Calculated properties

## hexagonal HgTi3N2 (mercury titanium nitride) [P63/mmc]
r2SCAN meta-GGA results
shear elastic modulus: 111 GPa
elastic modulus: 277 GPa

## monoclinic K2Cu(C2O4)2·4H2O [P21/c]
HSE06 hybrid DFT results
calculated bandgap energy: 4.25 eV